According to r2SCAN + T-matrix and Boltzmann transport, Hf on Si's site in β-Si3N4 (P63/m) (charge -2, no free-carrier scattering, 1e20 defects/cm³, averaged over directions) (remark: this method missed its lab check on dopants that give free carriers; the defect's scattering is probably a little low; this method makes the pure crystal's conductivity far too high) has a lattice thermal conductivity at 300 K (with only the defect's force-constant change) of 76.8 W/(m K).
According to r2SCAN molecular dynamics, the recoil ejection of OH from the surface of GaN(10-10), with one OH on each top Ga and one H on each top N (kick along the outward normal to the group OH as a whole, which has 1 O-Ga bond to the surface and whose O lies 0.48 Å below the highest atom, 0.99 nm² cell at 0 K, one trajectory after a recoil of 5.243 eV) has a greatest force pulling the OH back of 3.26 eV/Å, a rise of the OH at the greatest force of 0.53 Å, an angle of its flight from the normal (as the OH comes clear) of 23 degrees, a kinetic energy of its lateral motion (as the OH comes clear) of 0.07 eV, a kinetic energy of its rotation and vibration (as the OH comes clear) of 0.01 eV and a kinetic energy of the slab (as the OH comes clear) of 0.07 eV.
At the HISS level, C on O's site with added H near the interface of amorphous Al2O3 on amorphous InGa3Zn2O8 (1.0 Å into the amorphous InGa3Zn2O8 from interface 1) (remark: one site in one model; includes a wider rearrangement of the stack; the passivant doesn't stay bonded at the defect; not checked against measurements) shows a binding energy (positive if bound) relative to a free H atom (charge +1 before and after) of 2.78 eV.
At the ωB97M-V/SMD//B3LYP-D4 level, the aqueous cleavage of the In-As bond of InCl2(H2O)-AsH2 (a cluster model of InAs) by H3PO4 (3 further explicit waters, etchant at 1 mol/L, a path on which the metal first binds the new group) (remark: this method missed its lab check; includes the metal's uptake of water; the metal may hold too few waters) shows a Gibbs energy of the first intermediate relative to the separated reactants (with the bond whole and a new group other than water on the metal, 25 °C) of -8.6 kJ/mol and a Gibbs energy of the second transition state relative to the separated reactants (2 H transfers, 25 °C) of 59.4 kJ/mol.
At the r2SCAN meta-GGA level, interstitial N in HfZrO4 (Pc) (net spin 0 μB at charge +1 and 1 μB at charge 0) (remark: one vibration describes it poorly; such values missed their lab check) shows a Huang Rhys factor (charge +1, from the geometry of charge 0) of 23, an effective phonon energy (charge +1, along the +1/0 configuration coordinate) of 54 meV and an effective phonon energy (charge 0, along the +1/0 configuration coordinate) of 33 meV.
According to PBEsol on HSE06 geometries, Cl on O's site next to Zn on Al's site in α-Al2O3 (R-3c) (charge +1, spin 1/2, about C1 symmetry, nucleus: Al with 6 O at 1.82 to 2.01 Å, 1.87 Å from the atom with the most spin) (remark: the isotropic part lacks core polarization) has an isotropic ²⁷Al hyperfine coupling a of -19.7 MHz and an axial ²⁷Al hyperfine coupling b (A∥ = a + 2b) of 0.65 MHz.
At the rev-vdW-DF2 level, an ordered monolayer of the thiol C12H23F3S (R-SH → RS* + ½ H2, R = 12,12,12-trifluorododecyl) on pristine (111) facet of Ni (3.85 × 10¹⁴ molecules/cm², 1 per cell) (remark: this kind of calculation missed its lab check; such changes were mostly too negative) shows a change in work function on coating of -0.01 eV.
At the HSE06 hybrid DFT level, the hydrogen-zirconium pair (H_i–Zr_La) in A-type La2O3 (charge +1, spin 1/2, about C1 symmetry, nucleus: O with 1 H at 1.02 Å and 5 La at 2.47 to 2.94 Å, 1.02 Å from the atom with the most spin) (remark: this charge is never the stable one) shows a principal ¹⁷O hyperfine value (smallest in size) of -97.9 MHz, a principal ¹⁷O hyperfine value (middle in size) of -98.1 MHz, a principal ¹⁷O hyperfine value (largest in size) of -148 MHz and a core-polarization part of the isotropic ¹⁷O hyperfine coupling of 12.4 MHz.
At the r2SCAN ΔSCF on r2SCAN+rVV10 geometries level, an N atom (in H3N2; bonded to 2 H and N, and to Pd of the surface) of the adsorbed product of the step N2H4 → NHNH2* + H* (N2H4 dissociates at a bond to H) on pristine palladium (111) substrate (coverage 0.95 × 10¹⁴ cm⁻²) (remark: not checked against measurements; the product may have lower forms) shows a core-level N 1s binding-energy shift (relative to N bonded to 2 H and N in gaseous N2H4, after adding the adsorbate-free surface's work function) of -0.45 eV, an initial-state part of the N 1s shift (relative to N bonded to 2 H and N in gaseous N2H4, after adding the adsorbate-free surface's work function) of 3.63 eV and a final-state (screening) part of the N 1s shift (relative to N bonded to 2 H and N in gaseous N2H4, after adding the adsorbate-free surface's work function) of -4.08 eV.
According to PBEsol ΔSCF on r2SCAN+rVV10 geometries, a C atom (in CH3; bonded to 3 H, and to 2 Hf of the surface) of reacted AlMe2(OiPr) (split into C4H10AlO (on Hf and O) and CH3 (on Hf)) on clean (001)-oriented monoclinic HfO2 surface (coverage 0.95 × 10¹⁴ cm⁻²) (remark: its lab check passed, but had no case like this; the surface is metastable, as it has a lower form; other products may be lower) has a core-level C 1s binding energy (from the vacuum level of the adsorbate-free surface, calibrated to one measured line) of 288.82 eV.
According to r2SCAN meta-GGA, polar orthorhombic (Pca21) HfO2 with Al on 6.25% of the cation sites and W on 3.12% of the cation sites (stress-free, one quasi-random Hf29Al2WO64 cell) (remark: not checked against measurements) has a mean optical permittivity of 4.70.
At the rev-vdW-DF2 level, an ordered monolayer of the amine C12H27N (R-NH2 → RNH2*, R = dodecyl) on pristine (111) facet of Al (4.15 × 10¹⁴ molecules/cm², 2 per cell) (remark: this kind of calculation missed its lab check; such tilts were far too large) shows a mean tilt of the tails from the surface normal of 47 degrees.
According to DFT (PBEsol), one adsorbed cobalt atom on a dimerized Si(100)-(2×1) surface whose dimer atoms each carry a single hydrogen atom (remark: the same calculation in r2SCAN+rVV10 missed its lab check on barriers; it lies within the top layers, so is no ordinary adatom; the saddle lies beneath the surface) has a hopping diffusion barrier in the easiest direction of 1.246 eV.
According to RPBE on r2SCAN geometries, a zinc interstitial defect in trigonal Ta2N (P-31m) (remark: not checked against measurements; it pushes an atom of N off its site) has a solution energy (against bulk Zn) of 5.55 eV.
According to dielectric-dependent range-separated hybrid r2SCAN, complex of Ru_W and a nearby H adatom in unsupported monolayer 2H-WSe2 has a most stable charge with Fermi level in mid gap of 0.00 e, a highest stable charge of 1 e and a lowest stable charge of -1 e.
According to HSE06-D3(BJ)//r2SCAN+rVV10 with a ωB97M-V cluster correction, the etch step (*Ge)Ge(OH)3 + H2O(g) → *GeH + Ge(OH)4(g) (H2O breaking the last Ge-Ge back bond; once the site has reacted with 2 H2O) on Ge(111) surface with each topmost Ge atom bonded to one H atom (lateral cell size: 1.25 nm²) (remark: r2SCAN+rVV10 missed its lab check on barriers) has an activation barrier (from the adsorbed state) of 1.72 eV and a transition-state energy (relative to the separated reactants) of 1.27 eV.